Simulation summary

| Formula | Space group | Case | Theory | Remark | Result |
|---|---|---|---|---|---|
| Sb₂OSe₂ | C2/m, #12 | conduction-band electrons | r²SCAN+SOC | The undoped crystal's own electrons and holes change the coefficient by 10 μV/K or more up to 10¹⁸ per cm³ at 900 K, and the second set's often at heavier doping and lower temperature too. Those values hang on the gap, and on giving electrons and holes the same relaxation time. r2SCAN usually makes a gap too narrow. HSE06 gives these bands a gap of 1.35 eV | thermopower at 600 K for a doping level of 1e+18 cm⁻³ -608 μV/K; thermopower at 600 K for a doping level of 1e+19 cm⁻³ -410 μV/K; thermopower at 600 K for a doping level of 1e+20 cm⁻³ -214 μV/K; thermopower at 600 K for a doping level of 1e+21 cm⁻³ -32 μV/K |
| Ag₂CdSnTe₄ | I4̄2m, #121 | - | r²SCAN+rVV10 | may be too low, without LO-TO splitting | phonon cut-off frequency ν_max 192 cm⁻¹ |
| CaFeGaO4 | Cmcm | - | r²SCAN+U | - | √⟨u_a²⟩ of Ga at 298 K 0.081 Å; rms vibrational amplitude of Ga in the b direction at 298 K 0.074 Å; rms vibrational amplitude of gallium in the c direction at 298 K 0.080 Å; √⟨u_a²⟩ of O at 298 K 0.096 Å; rms vibrational amplitude of O in the b direction at 298 K 0.085 Å; rms vibrational amplitude of oxygen in the c direction at 298 K 0.087 Å |
| lutetium disilicate | P2₁/c, #14 | holes in the valence band | r²SCAN+SOC | - | thermopower at 300 K for a doping level of 1e+18 cm⁻³ 692 μV/K; thermopower at 300 K for a doping level of 1e+19 cm⁻³ 494 μV/K; thermopower at 300 K for a doping level of 1e+20 cm⁻³ 301 μV/K; thermopower at 300 K for a doping level of 1e+21 cm⁻³ 135 μV/K |